Calculated properties

1. monoclinic TiNbCo2NiAl [No. 12]: LDA (VWN) (remark: doubtful: it includes the strain energy of another functional's geometry) energy of mixing from Ti2Co2NiAl and Nb2Co2NiAl in the Cmmm structure 26.80 meV/atom